{"compound": "ZrNi2In", "space_group": "P63/mmc", "method": "r2SCAN", "heat of formation [eV atom⁻¹]": -0.43}